First-principles data

With r2SCAN+U, we obtain for NiS2O6F2 (#147) a formation enthalpy of -1.66 eV atom⁻¹.

Calculations on Mg7Zn16GeS24 (#6) (no spin) with r2SCANh yield a formation enthalpy of -1.15 eV atom⁻¹.